DFT results

- parallel-plate capacitor of wurtzite-type Al$_{0.67}$Sc$_{0.33}$N(0001) with both Mo(110) plates grounded, 8 cation planes thick, ordered alloy with zigzag chains of the rarer cation, bcc Mo strained to fit the film, abrupt single-domain model, with Al in place of all the outermost cations at its top interface, polarized toward the top interface, at the interface that the polarization points away from: r²SCAN+rVV10 (remark: not checked against measurements) distance from the film's outermost cations to the electrode's first plane 2.55 Å, buckling of the electrode's first plane 0.29 Å, Bader charge of the nearer half of the electrode 3.35 e/nm², mean Bader charge of the film's outermost N -2.01 e, greatest height of the film's N beyond its outermost cations 0.86 Å